Within r2SCAN ΔSCF on r2SCAN+rVV10 geometries, a surface W atom (bonded to 10 W, and to C of the adsorbate; 0.1 Å above the adsorbate-free surface's top heavy atom; one of 3 alike) beside reacted AlMe2(OiPr) (split into C4H10AlO (on W) and CH3 (on W)) on bare (110)-oriented tungsten surface (0.88 nm⁻² coverage) (remark: its lab check passed, but had no case like this; other products may be lower) is found to have a W 4f7/2 binding energy (referenced to the Fermi level, calibrated to one measured line) of 31.25 eV, a binding energy offset of the tungsten 4f7/2 photoemission peak from the substrate's own peak of -0.14 eV, an initial-state contribution to the W 4f7/2 core-level shift relative to the substrate peak of 0.04 eV and a final-state (screening) contribution to the W 4f7/2 binding energy shift from the substrate line of -0.18 eV.